When CaAuScSe3 in P21/m is calculated with r2SCAN, the calcium 3d density of states at the Fermi energy per eV per calcium atom is 0.017, the gold 5d density of states at the Fermi energy per eV per gold atom is 0.027, the scandium 3d density of states at the Fermi energy per eV per scandium atom is 0.020 and the selenium 4p density of states at the Fermi energy per eV per selenium atom is 0.031.

We ran r2SCAN on CuZrTiSe4 in Imma and found that its copper 3d density of states at the Fermi energy per eV per copper atom is 0.081, its zirconium 4d density of states at the Fermi energy per eV per zirconium atom is 0.48, its titanium 3d density of states at the Fermi energy per eV per titanium atom is 1.76 and its selenium 4p density of states at the Fermi energy per eV per selenium atom is 0.093.

When Cu4La3Ge4 in Immm is calculated with r2SCAN, the lanthanum 5d density of states at the Fermi energy per eV per lanthanum atom is 0.40, the lanthanum 4f density of states at the Fermi energy per eV per lanthanum atom is 0.048, the copper 3d density of states at the Fermi energy per eV per copper atom is 0.11, the germanium 4s density of states at the Fermi energy per eV per germanium atom is 0.011 and the germanium 4p density of states at the Fermi energy per eV per germanium atom is 0.25.

We ran r2SCAN on PtRhNi in Cm and found that its nickel 3d density of states at the Fermi energy per eV per nickel atom is 1.13, its rhodium 4d density of states at the Fermi energy per eV per rhodium atom is 1.31 and its platinum 5d density of states at the Fermi energy per eV per platinum atom is 0.76.

We ran r2SCAN on Pd3Y2Ca in P4/mmm and found that its calcium 3d density of states at the Fermi energy per eV per calcium atom is 0.44, its yttrium 4d density of states at the Fermi energy per eV per yttrium atom is 0.70 and its palladium 4d density of states at the Fermi energy per eV per palladium atom is 0.14.

When Ni4La2Ge3Sb in P-4m2 is calculated with r2SCAN, the lanthanum 5d density of states at the Fermi energy per eV per lanthanum atom is 0.67, the lanthanum 4f density of states at the Fermi energy per eV per lanthanum atom is 0.093, the nickel 3d density of states at the Fermi energy per eV per nickel atom is 0.60, the germanium 4s density of states at the Fermi energy per eV per germanium atom is 0.046, the germanium 4p density of states at the Fermi energy per eV per germanium atom is 0.40 and the antimony 5s density of states at the Fermi energy per eV per antimony atom is 0.047.

We ran r2SCAN on Zr2TaAu in Pmmm and found that its zirconium 4d density of states at the Fermi energy per eV per zirconium atom is 0.82, its tantalum 5d density of states at the Fermi energy per eV per tantalum atom is 0.86 and its gold 5d density of states at the Fermi energy per eV per gold atom is 0.12.

When Mg15In4Al in P4/mmm is calculated with r2SCAN, the indium 5s density of states at the Fermi energy per eV per indium atom is 0.057, the indium 5p density of states at the Fermi energy per eV per indium atom is 0.67 and the aluminum 3p density of states at the Fermi energy per eV per aluminum atom is 0.68.

We ran r2SCAN on Rh2Sc3Si4 in C2/m and found that its scandium 3d density of states at the Fermi energy per eV per scandium atom is 0.75, its rhodium 4d density of states at the Fermi energy per eV per rhodium atom is 0.52 and its silicon 3p density of states at the Fermi energy per eV per silicon atom is 0.24.

We ran r2SCAN on Pd6ZrMg5 in Immm and found that its zirconium 4d density of states at the Fermi energy per eV per zirconium atom is 1.06 and its palladium 4d density of states at the Fermi energy per eV per palladium atom is 0.19.

When Ga3Sc5Y in P6_3/mcm is calculated with r2SCAN, the yttrium 4d density of states at the Fermi energy per eV per yttrium atom is 0.90, the scandium 3d density of states at the Fermi energy per eV per scandium atom is 1.16, the gallium 4s density of states at the Fermi energy per eV per gallium atom is 0.007 and the gallium 4p density of states at the Fermi energy per eV per gallium atom is 0.17.

We ran r2SCAN+rVV10 on CaSbTe2F in P4/nmm and found that its calcium 3d density of states at the Fermi energy per eV per calcium atom is 0.004, its antimony 5s density of states at the Fermi energy per eV per antimony atom is 0.008, its antimony 5p density of states at the Fermi energy per eV per antimony atom is 0.035, its tellurium 5s density of states at the Fermi energy per eV per tellurium atom is 0.001, its tellurium 5p density of states at the Fermi energy per eV per tellurium atom is 0.021 and its fluorine 2p density of states at the Fermi energy per eV per fluorine atom is 0.00.

We ran r2SCAN on Cu3La4O4S4 in I-42m and found that its lanthanum 5d density of states at the Fermi energy per eV per lanthanum atom is 0.048, its lanthanum 4f density of states at the Fermi energy per eV per lanthanum atom is 0.022, its copper 3d density of states at the Fermi energy per eV per copper atom is 0.83, its oxygen 2p density of states at the Fermi energy per eV per oxygen atom is 0.051 and its sulfur 3p density of states at the Fermi energy per eV per sulfur atom is 0.80.

When SnLa6Sb in P4/mmm is calculated with r2SCAN, the lanthanum 5d density of states at the Fermi energy per eV per lanthanum atom is 1.35, the lanthanum 4f density of states at the Fermi energy per eV per lanthanum atom is 0.15, the tin 5s density of states at the Fermi energy per eV per tin atom is 0.012, the tin 5p density of states at the Fermi energy per eV per tin atom is 0.28, the antimony 5s density of states at the Fermi energy per eV per antimony atom is 0.012 and the antimony 5p density of states at the Fermi energy per eV per antimony atom is 0.20.

We ran r2SCAN on Zr4MnS8 in R-3m and found that its manganese 3d density of states at the Fermi energy per eV per manganese atom is 0.17, its zirconium 4d density of states at the Fermi energy per eV per zirconium atom is 0.74 and its sulfur 3p density of states at the Fermi energy per eV per sulfur atom is 0.088.

We ran r2SCAN on CuRh2Mg4 in R-3m and found that its rhodium 4d density of states at the Fermi energy per eV per rhodium atom is 0.32 and its copper 3d density of states at the Fermi energy per eV per copper atom is 0.080.

When AgPt2B in Cmcm is calculated with r2SCAN, the platinum 5d density of states at the Fermi energy per eV per platinum atom is 0.17, the silver 4d density of states at the Fermi energy per eV per silver atom is 0.050 and the boron 2p density of states at the Fermi energy per eV per boron atom is 0.18.

We ran r2SCAN+rVV10 on InCa4N in Cmcm and found that its calcium 3d density of states at the Fermi energy per eV per calcium atom is 0.28, its indium 5s density of states at the Fermi energy per eV per indium atom is 0.008, its indium 5p density of states at the Fermi energy per eV per indium atom is 0.70 and its nitrogen 2p density of states at the Fermi energy per eV per nitrogen atom is 0.028.

We ran r2SCAN on Cu4Pt2Sr3 in C2/m and found that its strontium 4d density of states at the Fermi energy per eV per strontium atom is 0.30, its platinum 5d density of states at the Fermi energy per eV per platinum atom is 0.21 and its copper 3d density of states at the Fermi energy per eV per copper atom is 0.097.

We ran r2SCAN on Sc2La3S7 in Cm and found that its lanthanum 5d density of states at the Fermi energy per eV per lanthanum atom is 0.20, its lanthanum 4f density of states at the Fermi energy per eV per lanthanum atom is 0.048, its scandium 3d density of states at the Fermi energy per eV per scandium atom is 0.35 and its sulfur 3p density of states at the Fermi energy per eV per sulfur atom is 0.016.

When TaZrSb in I4/mmm is calculated with r2SCAN, the zirconium 4d density of states at the Fermi energy per eV per zirconium atom is 0.67, the tantalum 5d density of states at the Fermi energy per eV per tantalum atom is 0.49, the antimony 5s density of states at the Fermi energy per eV per antimony atom is 0.010 and the antimony 5p density of states at the Fermi energy per eV per antimony atom is 0.084.

We ran r2SCAN+rVV10 on RbCs2P2 in C2/c and found that its phosphorus 3p density of states at the Fermi energy per eV per phosphorus atom is 0.32.

When Bi2AgCa in P4/mmm is calculated with r2SCAN+rVV10, the calcium 3d density of states at the Fermi energy per eV per calcium atom is 0.28, the silver 4d density of states at the Fermi energy per eV per silver atom is 0.047, the bismuth 6s density of states at the Fermi energy per eV per bismuth atom is 0.026 and the bismuth 6p density of states at the Fermi energy per eV per bismuth atom is 0.48.

We ran r2SCAN on SnIr4Si3 in Pm and found that its iridium 5d density of states at the Fermi energy per eV per iridium atom is 0.56, its tin 5s density of states at the Fermi energy per eV per tin atom is 0.072, its tin 5p density of states at the Fermi energy per eV per tin atom is 0.35 and its silicon 3p density of states at the Fermi energy per eV per silicon atom is 0.26.